First-principles data

Calculations on a neutral vacancy on the silicon sublattice (V(Si)) (next to 2 Ni, 2 Pt and 6 Ti) in Ti₃Pt₂NiSi₃ [Imm2] (36-atom cell) with r²SCAN yield an average nearest-neighbor outward relaxation at the defect site of 0.011 Å and a largest atomic shift in the host crystal of 0.108 Å. With HSE, we obtain for neutral lanthanum on the strontium site (La(Sr)) (next to 1 La, 12 Pt and 3 Sr) in Sr₃LaPt₈ [Cm] (36-atom cell) a N(E) within ~0.4 eV of EF of 0.518 states/eV per atom. With r2SCAN+D3(BJ)-ATM, we obtain for the (112̄0) surface plane of VTlF₂ [R3̄m] (4.9 Å film) a net spin moment of 0.75 μB/atom. Calculations on Ga substituting for C in NaHCN2 [Pbcm] (1 in 8) with LAK yield a total magnetic moment per cell of 1 μB and a largest local magnetic moment (spin contribution) of 0.576 μB. Calculations on a (101) slab of Pt₄Ag (about 10 Å thick ({531} on the underlying cubic axes)) with GGA-PBEsol yield a lattice parameter a of 4.833 Å, a unit cell dimension b of 4.833 Å, an average nearest-neighbor distance ⟨dNN⟩ of 2.651 Å and a vertical distance between the top and bottom atoms of 8.808 Å. With LDA, we obtain for the (001) surface plane of NaIn₂I₃ [Immm] (7.2 Å film) an ionization potential (IP) of 5.03 eV. With HSE, we obtain for Cd substituting for Mo (10-fold site) in MoAl4 [Cm] (1 in 6) a N(E) within ~0.4 eV of EF of 0.217 states/eV per atom. Calculations on a neutral oxygen interstitial defect (Oᵢ) in Zr₄N₃ [I4/mmm] (35-atom cell) with r²SCAN yield a largest atomic shift in the host crystal of 0.029 Å. Calculations on oxygen-site sulfur (S(O)) in a sheet of LaOAt (1 in 8) with r²SCAN yield an ionization potential (IP) of 6.17 eV. Calculations on the (0001) surface plane of MgAg₄Al₂ [R3̄m] (13.9 Å film) with r2SCAN+rVV10 yield a N(E) within ~0.2 eV of EF of 0.263 states/eV per atom. Calculations on the (100) surface of MoCoNi2 [I4/mmm] (7.0 Å film) with r²SCAN yield a γ_surf of 2.95 J m⁻². Calculations on silicon-site phosphorus (P(Si)) (site 13 of 13) in Ge₂Si₁₃C [Cm] (1 in 39) with optB88-vdW yield a calculated gap between the highest occupied and lowest unoccupied levels of 0.000 eV. Calculations on the (010) surface plane of VRuO₃ [P1̄] (16.9 Å film) with r²SCAN (remark: doubtful) yield an average nearest-neighbor distance ⟨dNN⟩ of 1.924 Å, a slab thickness between the outermost nuclei of 16.57 Å and a separation of the closest pair of atoms of 1.707 Å. With r²SCAN, we obtain for the (10-10) surface of MgCuP [P63mc] (13.7 Å film) a γ_surf of 1.33 J m⁻². With EV93, we obtain for the (110) surface plane of YScRhPt [P4mm] (9.4 Å film) (remark: doubtful) a N(E) within ~0.2 eV of EF of 0.596 states/eV per atom. With WC, we obtain for the (010) surface plane of Au₂AgIn₂ [Pmmn] (9.3 Å film) a WF of 4.22 eV. Calculations on Cd substituting for In (3-fold site) in Ba2AgIn2 [C2/m] (1 in 12) with rev-vdW-DF2 yield a N(E) within ~0.4 eV of EF of 0.603 states/eV per atom. Calculations on the (100) surface of In2SnMoO8 [Cmmm] (10.0 Å film) with GGA-PBEsol yield a γ_surf of 1.78 J m⁻². With PET-OMAD-S (machine-learned potential), we obtain for a neutral magnesium self-interstitial (Mgᵢ) in MgZr₆Bi₂ [P31m] (27-atom cell, from the pure elements) a defect formation energy of 2.49 eV. Calculations on nitrogen-site oxygen (O(N)) in Ca₂BeN₂ [I4/mmm] (1 in 10) with DD-r2SCANH (remark: doubtful) yield a total magnetic moment per cell of 0.250 μB and a largest local magnetic moment (spin contribution) of 0.009 μB. Calculations on neutral germanium on the silicon site (Ge(Si)) (site 3 of 5) in Sn₃Ge₄Si₅ [Pm] (24-atom cell, from the pure elements) with PET-MAD-S 1.6 (machine-learned potential) yield a defect formation energy of -0.08 eV. With HSE, we obtain for the (110) surface of Sc2NiGa [P4/mmm] (4.5 Å film) a calculated band gap Eg of 0.00 eV. With r2SCAN+D3(BJ)-ATM+SOC, we obtain for Ge substituting for In (site 3 of 4) in In7P6As [Imm2] (1 in 14) (remark: doubtful) a substitutional energy of 1.49 eV. Calculations on neutral niobium on the ruthenium site (Nb(Ru)) (8-fold site) in Nb₂Ru₃Al [P4/mmm] (24-atom cell, from the pure elements) with GGA-PBEsol yield a defect formation energy of -0.33 eV. Calculations on magnesium-site tin (Sn(Mg)) in MgTi [P4/nmm] (1 in 18) with r²SCAN yield a lattice parameter a of 2.892 Å, a cell parameter along the c axis of 9.282 Å, an avg. dopant–NN distance (12 neighbors) of 3.096 Å and a volumetric strain based on volume per atom of -0.258 %. Calculations on a neutral germanium self-interstitial (Geᵢ) in Fr₂GeAs₂ [C2/c] (30-atom cell) with GGA-PBEsol yield a calculated largest spacing between adjacent energy levels near the Fermi level of 0.440 eV and a calculated gap between the highest occupied and lowest unoccupied levels of 0.440 eV. With MACE-MPA-0 (machine-learned potential), we obtain for As substituting for Ta in D022 TaPd3 [I4/mmm] (1 in 9) a substitutional energy of 1.15 eV. Calculations on nitrogen-site carbon (C(N)) (site 3 of 3) in CaB₂N₃H₁₃ [P2₁/c] (1 in 12) with PBEsol+D3(BJ) (remark: doubtful: it includes the strain energy of another functional's geometry) yield a substitutional energy of 3.59 eV. Calculations on the (101) surface plane of Fe₂Co₂Pd [I4/mmm] (10.9 Å film) with PBEsol+DMFT yield a calculated band gap Eg of 0.00 eV. Calculations on a neutral hydrogen interstitial defect (Hᵢ) in HfTaC₂ [R3̄m] (28-atom cell, from the pure elements) with MACE-MPA-0 (machine-learned potential) yield a defect formation energy of 1.25 eV. With r2SCAN+SOC, we obtain for Mg₃Y₃RhCuZn [P3] a N(E) within ~0.4 eV of EF of 0.742 states/eV per atom. Calculations on S substituting for Se in YScSe2 [R-3m] (1 in 14) with AM05 yield a N(E) within ~0.4 eV of EF of 0.532 states/eV per atom.